Simulation summary

Within WC, tetragonal CrMnS2 in P4/mmm, No. 123 is found to have an electronic density of states near the Fermi level (within about 0.2 eV) of 0.533 states/eV per atom, a Fermi velocity averaged over the Fermi surface of 5.399 10⁵ m/s, a spin polarisation in the vicinity of the Fermi level of 28.75 % and a largest on-site spin moment of 4.070 μB.

Ge2SbGaTe5 in P3m1 was studied in DFT (LDA), where its electronic density of states near the Fermi level (within about 0.2 eV) equals 0.297 states/eV per atom.

Within rSCAN, GeSi2C3 in Imm2 is found to have an electronic density of states near the Fermi level (within about 0.2 eV) of 0.229 states/eV per atom.

Within AM05, tetragonal La2FeScO6 in P4/mmm, No. 123 (same cell size and shape as La2FeAlO6) is found to have an electronic density of states near the Fermi level (within about 0.2 eV) of 0.272 states/eV per atom, a spin polarisation in the vicinity of the Fermi level of -75.96 % and a largest on-site spin moment of 1.851 μB.